Crystal; System; Theory; Remark; Initial-state Zn 1s binding-energy shift (relative to its element's mean in the defect-free film) [eV]; Initial-state Zn 1s binding-energy shift (relative to the same atom without the defect) [eV]
amorphous InGaZnO₄; "Zn atom (bonded to 3 O and 1 H; to 4 O without the defect; 2.00 Å from the defect) at an O vacancy holding one H (charge +1; as H on metal; the missing O was bonded to 1 In, 1 Ga and 1 Zn; nearest metals Ga at 1.7 Å, Zn at 2.1 Å, In at 2.3 Å, Zn at 2.8 Å and Zn at 3.0 Å)"; DFT (r2SCAN); "not checked against measurements; a learned potential made the glass; without the cell's charged background, about 0.2 eV higher per unit of positive charge; with the core hole its sign may differ"; 0.84; 0.82